{"compound": "IrRhMgGe", "space_group": "F-43m", "method": "r²SCAN", "interband ε2 (3 eV)": 13, "interband ε2 (5 eV)": 7.1}
{"compound": "Sn2InPt9", "space_group": "P4/mmm", "method": "r²SCAN", "interband ε2 (3 eV)": 17, "interband ε2 (5 eV)": 7.2}
{"compound": "Al7RhLa2", "space_group": "P-4m2", "method": "r²SCAN", "interband ε2 (0.5 eV)": 65, "interband ε2 (0.75 eV)": 40, "interband ε2 (1 eV)": 42, "interband ε2 (1.25 eV)": 41, "interband ε2 (1.5 eV)": 39, "interband ε2 (2 eV)": 27}
{"compound": "In4AgPdSr2", "space_group": "Amm2", "method": "r²SCAN", "interband ε2 (0.5 eV)": 47, "interband ε2 (0.75 eV)": 40, "interband ε2 (1 eV)": 33, "interband ε2 (1.25 eV)": 27, "interband ε2 (1.5 eV)": 20, "interband ε2 (2 eV)": 18}
{"compound": "IrSr2Ge2", "space_group": "C2/m", "method": "r²SCAN", "interband ε2 (3 eV)": 9.1, "interband ε2 (5 eV)": 6.7}
{"compound": "Y5Te4Se", "space_group": "I4/mmm", "method": "r²SCAN+rVV10", "interband ε2 (0.5 eV)": 16, "interband ε2 (0.75 eV)": 18, "interband ε2 (1 eV)": 14, "interband ε2 (1.25 eV)": 14, "interband ε2 (1.5 eV)": 11, "interband ε2 (2 eV)": 5.8}
{"compound": "Ga2ZnMn", "space_group": "P4/mmm", "method": "r²SCAN", "interband ε2 (0.5 eV)": 56, "interband ε2 (0.75 eV)": 47, "interband ε2 (1 eV)": 39, "interband ε2 (1.25 eV)": 36, "interband ε2 (1.5 eV)": 39, "interband ε2 (2 eV)": 32}
{"compound": "HfZrFe4", "space_group": "F-43m", "method": "r²SCAN", "interband ε2 (0.5 eV)": 22, "interband ε2 (0.75 eV)": 28, "interband ε2 (1 eV)": 42, "interband ε2 (1.25 eV)": 33, "interband ε2 (1.5 eV)": 35, "interband ε2 (2 eV)": 30}
{"compound": "AuGaAl", "space_group": "P4/nmm", "method": "r²SCAN", "interband ε2 (3 eV)": 19, "interband ε2 (5 eV)": 5.7}
{"compound": "Zn9Ag2Sr3", "space_group": "Immm", "method": "r²SCAN", "interband ε2 (0.5 eV)": 100, "interband ε2 (0.75 eV)": 63, "interband ε2 (1 eV)": 43, "interband ε2 (1.25 eV)": 36, "interband ε2 (1.5 eV)": 29, "interband ε2 (2 eV)": 13}
{"compound": "CuTc2Zr3", "space_group": "P4/mmm", "method": "r²SCAN", "interband ε2 (3 eV)": 23, "interband ε2 (5 eV)": 12}
{"compound": "Sc7SiS5", "space_group": "Cmcm", "method": "r²SCAN", "interband ε2 (3 eV)": 4.8, "interband ε2 (5 eV)": 5.8}
{"compound": "Al3Ga2Ba5Ge", "space_group": "P-6m2", "method": "r²SCAN", "interband ε2 (0.5 eV)": 22, "interband ε2 (0.75 eV)": 15, "interband ε2 (1 eV)": 23, "interband ε2 (1.25 eV)": 27, "interband ε2 (1.5 eV)": 21, "interband ε2 (2 eV)": 20}
{"compound": "Co5V3", "space_group": "Cmmm", "method": "r²SCAN", "interband ε2 (3 eV)": 31, "interband ε2 (5 eV)": 8.7}
{"compound": "Cu2Mg5La", "space_group": "Immm", "method": "r²SCAN", "interband ε2 (0.5 eV)": 86, "interband ε2 (0.75 eV)": 52, "interband ε2 (1 eV)": 31, "interband ε2 (1.25 eV)": 27, "interband ε2 (1.5 eV)": 24, "interband ε2 (2 eV)": 14}
{"compound": "silver gallium selenide", "space_group": "Pmn21", "method": "r²SCAN+rVV10", "interband ε2 (0.5 eV)": 2.3, "interband ε2 (0.75 eV)": 1.3, "interband ε2 (1 eV)": 2.0, "interband ε2 (1.25 eV)": 3.0, "interband ε2 (1.5 eV)": 3.9, "interband ε2 (2 eV)": 4.7}